InWN3 (#24) by r²SCAN => E_f -0.15 eV atom⁻¹
CoRhBi (#216) by r2SCAN+rVV10 => E_f 0.32 eV atom⁻¹
Rh2PdSi3 (P21/c) by r²SCAN => E_f -0.76 eV atom⁻¹
VPt2Sb3 (#44) by r2SCAN+rVV10 => E_f -0.45 eV atom⁻¹
Sn2WO7 (#2) by r2SCAN+rVV10 => E_f -2.07 eV atom⁻¹
Sc5MgSi (C2/m) by r²SCAN => E_f -0.27 eV atom⁻¹
Hf3O4H4 (#11) by r²SCAN => E_f -2.22 eV atom⁻¹
orthorhombic LaYO3 (Pnma) by r²SCAN => E_f -3.76 eV atom⁻¹
Sr2V2O5 (#62) by r2SCAN+U => E_f -2.81 eV atom⁻¹
Ba3Ni2O5 (#51) by r2SCAN+U => E_f -2.14 eV atom⁻¹
vanadium dioxyfluoride (#9) by r²SCAN => E_f -2.64 eV atom⁻¹
CuSi3 (#166) by r²SCAN => E_f 0.16 eV atom⁻¹
PtAu2CrO6 (#14) by r2SCAN+U => E_f -0.90 eV atom⁻¹
ilmenite-type LiAsO3 (R-3) by r²SCAN => E_f -1.72 eV atom⁻¹
HgZnF4 (Cmc21) by r²SCAN => E_f -2.03 eV atom⁻¹
Mn4N3 (#15) by r²SCAN => E_f -0.54 eV atom⁻¹